Ge₂Ir₂La [P4/nmm]; r2SCAN meta-GGA; average Bader volume per La atom 20.1 Å3; average Bader volume per Ir atom 22.1 Å3; average Bader volume per Ge atom 14.6 Å3
La2ScVO6 [P21/c]; r2SCAN+U; elastic constant C46 -0.2 GPa
Pu₂SnTe₆Tl₃ [C2/m]; r2SCAN+rVV10; electron occupation of the 6s subshell per thallium atom 1.9; normalized first moment of the occupied Tl 6s projected density of states about E_F -4.72 eV; electron occupation of the 6p subshell per thallium atom 1.1; electron occupation of the 6d subshell per plutonium atom 2.2; electron occupation of the 5f subshell per plutonium atom 5.3; normalized first moment of the occupied Pu 5f projected density of states about E_F -1.17 eV
MnNi₅Te [P4/mmm]; r2SCAN meta-GGA; calculated SOC-corrected band gap 0.00 eV